DFT results

With PET-MAD-S 1.6+D3(BJ) (machine-learned potential), we obtain for WSSe in P-3m1 (+2% biaxial strain in the (0001) plane) an average volume per atom of 20 A^3/atom.